First-principles data

Within HSE06, as a correction to r2SCAN+rVV10, a monoclinic Ac2GaN3(0 1 0) slab (space group C2/c) (remark: about 1.3 eV more on a face of like energy) is found to have a HSE06 E_vac − E_VBM at the most stable surface of 2.48 eV and an E_vac − EC (HSE06) of -0.20 eV.
a monoclinic GeAsS3F(0 0 1) slab (space group C2/m) was studied in HSE06, as a correction to r2SCAN+rVV10 (remark: about 2.6 eV less on a face of like energy), where its HSE06 E_vac − E_VBM at the most stable surface equals 8.24 eV and its E_vac − EC (HSE06) equals 5.30 eV.
a hexagonal ordered W0.25Mo0.75Se2(0001) slab (space group P-6m2) was studied in HSE06, as a correction to r2SCAN+rVV10, where its HSE06 E_vac − E_VBM at the most stable surface equals 5.11 eV and its E_vac − EC (HSE06) equals 3.99 eV.
Within HSE06, as a correction to r2SCAN+rVV10, a monoclinic Hg2SO3F4(1 0 0) slab (space group P21/c) is found to have a HSE06 E_vac − E_VBM at the most stable surface of 9.31 eV and an E_vac − EC (HSE06) of 6.50 eV.
an orthorhombic LiCdAlTe3(1 1 0) slab (space group C2221) was studied in HSE06, as a correction to r2SCAN+rVV10 (remark: about 0.8 eV more on a face of like energy), where its HSE06 E_vac − E_VBM at the most stable surface equals 5.28 eV and its E_vac − EC (HSE06) equals 2.60 eV.
Within HSE06, as a correction to r2SCAN+rVV10, a monoclinic Cu2SiS3(0 1 0) slab is found to have a HSE06 E_vac − E_VBM at the most stable surface of 5.98 eV and an E_vac − EC (HSE06) of 3.47 eV.
Within HSE06, as a correction to r2SCAN+rVV10, a monoclinic Cd4(SH)S3Cl(0 0 1) slab (space group P21/m) is found to have a HSE06 E_vac − E_VBM at the most stable surface of 6.59 eV and an E_vac − EC (HSE06) of 3.95 eV.
a tetragonal LiCd2AlTe4(1 1 0) slab (space group I-42m) was studied in HSE06, as a correction to r2SCAN+rVV10 (remark: about 0.4 eV less on a face of like energy), where its HSE06 E_vac − E_VBM at the most stable surface equals 6.01 eV and its E_vac − EC (HSE06) equals 3.38 eV.
Within HSE06, as a correction to r2SCAN, a monoclinic Cs2LaTh5O11N(0 1 1) slab (space group Pm) (remark: a learned potential puts a cut that couldn't be used 0.59 J/m² lower) is found to have a HSE06 E_vac − E_VBM at the most stable surface of 4.01 eV and an E_vac − EC (HSE06) of 0.87 eV.
a hexagonal Cs7AsTe2(0001) slab (space group P63/mmc) was studied in HSE06, as a correction to r2SCAN+rVV10, where its HSE06 E_vac − E_VBM at the most stable surface equals 1.69 eV and its E_vac − EC (HSE06) equals 0.94 eV.
Within HSE06, as a correction to r2SCAN, a hexagonal KLiO(10-11) slab (space group P63/mmc) is found to have a HSE06 E_vac − E_VBM at the most stable surface of 2.62 eV and an E_vac − EC (HSE06) of -1.57 eV.
Within HSE06, as a correction to r2SCAN, a tetragonal Ba2Sr2O(O2)3(0 0 1) slab (space group P4/mmm) (remark: the crystal distorts in a learned potential) is found to have a HSE06 E_vac − E_VBM at the most stable surface of 5.25 eV and an E_vac − EC (HSE06) of 1.86 eV.
Within HSE06, as a correction to r2SCAN+rVV10, the (0001) surface of MgAl2S4 (space group R-3m) is found to have a HSE06 E_vac − E_VBM at the most stable surface of 5.95 eV and an E_vac − EC (HSE06) of 2.94 eV.
a monoclinic TlIn2GaO4(OH)4(0 0 1) slab (space group P21) was studied in HSE06, as a correction to r2SCAN+rVV10, where its HSE06 E_vac − E_VBM at the most stable surface equals 7.97 eV and its E_vac − EC (HSE06) equals 5.03 eV.